DFT results

When the reaction AsH3(g) + Cl* → AsH2* + HCl(g) (exchange with a surface group; the two bonds swap partners) at a surface Si atom on 2×1-reconstructed silicon (001) surface passivated with chlorine (A_cell = 2.36 nm²) is calculated with rev-vdW-DF2//r2SCAN+rVV10 (remark: not checked against measurements), the barrier height ΔE‡ referenced to the adsorbed reactant state is 1.07 eV, the ΔE‡ relative to separated reactants is 0.94 eV and the activation barrier for the reverse reaction, starting from the adsorbed products is 0.48 eV. We ran HSE06 on r2SCAN geometries on a Zn atom (bonded to 5 O at 1.95 to 2.31 Å) in amorphous gallium zinc oxide with an atomic Ga:Zn ratio of 1:5 (pristine, quenched model 2) (remark: such values missed their lab check; a learned potential made the glass; the sign means little, as η is near 1) and found that its nuclear quadrupole coupling constant C_Q of ⁶⁷Zn is -14.2 MHz. We ran r2SCAN+rVV10 on H2S adsorbed on low-cristobalite SiO2(101) with a surface Si–CH3 density of 4.9 nm⁻² (intact molecule, surface coverage 0.61 nm^-2) and found that its adsorption-induced deformation energy of the surface is 0.01 eV, its deformation energy of the adsorbate is 0.00 eV, its interaction energy of the deformed adsorbate and surface is -0.24 eV, its non-local van der Waals contribution to the adsorption energy is -0.11 eV, its adsorption ΔZPE is 0.04 eV and its top harmonic vibrational wavenumber of the adsorbate is 2704 cm⁻¹. When a Rh_Ga center in IGZO (InGaZnO4) [P2/m, no. 10] (ordered cation arrangement, most stable geometry at each charge q) is calculated with r²SCAN (remark: one charge would lose its carrier to a band; not checked against measurements), the (2+/+) defect level above the top of the valence band is -0.04 eV, the shift per unit pressure of the (+2/+1) defect level measured from the valence band edge, E_T − E_V is -18 meV/GPa and the pressure dependence of the (+2/+1) level depth below E_C, d(E_C − E_T)/dP is 38 meV/GPa. When the etch step (*N)3Si(NH2) + HF(g) + HF(g) → (*N)2SiF(NH2) + *NH + HF(g) (HF breaking the Si-N back bond, with a second HF as the proton's relay) on β-phase Si3N4 (10-10) surface functionalized with NH2 at 4.5 groups/nm² and NH at 4.5 groups/nm² (A_cell = 1.32 nm²) is calculated with rev-vdW-DF2//r2SCAN+rVV10 (remark: not checked against measurements; a better way to the gas may need less), the desorption energy of the gas-phase product is 0.91 eV. When a free-standing 1.11 nm thick (111) film of Ir [Fm-3m] (5 atomic layers, with 7.8 O atoms/nm² adsorbed in an ordered layer on the top face) is calculated with RPBE on rescaled r2SCAN geometries, the Fermi-level DOS normalized per conductor atom is 1.21 states/(eV atom). We ran r²SCAN on a Zn atom (neighbours O at 1.95, 1.99 and 2.05 Å; H at 1.64 Å; nearest metal In at 2.87 Å; 1.64 Å from the defect) at interstitial H (charge -1; as H on metal; nearest metals Zn at 1.6 Å, In at 2.1 Å, In at 2.3 Å, Zn at 2.6 Å and Zn at 3.1 Å) in amorphous indium zinc oxide with an atomic In:Zn ratio of 1:1 (remark: not checked against measurements; a learned potential made the glass; usually not the lowest form at this charge; includes a lasting rearrangement of the glass; without the cell's charged background, about 0.2 eV higher per unit of positive charge; with the core hole its sign may differ) and found that its initial-state Zn 1s core-level binding energy shift relative to the Zn average in the defect-free film is 0.77 eV and its ΔE_B(Zn 1s, initial state) with respect to the same site in the defect-free cell is 0.60 eV. We ran LDA on perovskite-phase SrTiO3 with Hf occupying 2 of the Ti sites in 8 formula units (one quasi-random cell, stress-free, space group Cmc21, pseudocubic axes a ≤ b ≤ c) (remark: the same calculation in PBEsol on the r2SCAN+rVV10 structure missed its lab check; functionals give different space groups) and found that its optical relative permittivity parallel to a is 5.73, its ε_∞ (E ∥ b) is 5.73 and its ε^∞_cc is 5.49. When HF-mediated Ga–Sb bond scission in the GaSb model cluster GaCl2(H2O)-SbH2 in water (3 additional explicit H₂O, etchant at 1 mol L⁻¹, path starting with binding of the new group at the metal center) is calculated with PBE0-D3(BJ)/SMD//B3LYP-D4 (remark: this method missed its lab check; includes the metal's uptake of water; the metal may hold too few waters), the relative Gibbs energy of the post-reaction complex (25 °C, separated reactants as zero) is 3.9 kJ/mol. When the gas-phase reaction SbMe3 → SbMe2 + Me is calculated with r2SCAN-D4//PBE0-D3(BJ), the bond dissociation energy at 298 K (as an enthalpy) is 228.2 kJ/mol. We ran HSE06 on interstitial W in monoclinic HfO2 [P21/c] (charge -1, spin 1/2, about C1 symmetry, nucleus: O with 1 W at 2.11 Å and 3 Hf at 2.11 to 2.17 Å, 2.11 Å from the atom with the most spin) and found that its isotropic ¹⁷O hyperfine constant A_iso is -2.77 MHz, its ¹⁷O anisotropic HFCC A_aniso (A∥ = A_iso + 2A_aniso) is -6.34 MHz, its ¹⁷O quadrupole coupling constant is -2.32 MHz, its electric field gradient asymmetry parameter is 0.43, its spin-up minus spin-down electron count in the atom's Voronoi cell is 0.050 electrons and its p-orbital spin population in the atom's PAW sphere is 0.017 electrons. We ran RPBE on r2SCAN geometries on Na on Mo's site in MoSi2 [I4/mmm] (remark: not checked against measurements; may not be converged with the cell's size) and found that its solution energy of Na relative to bulk Na and bulk Mo is 4.74 eV.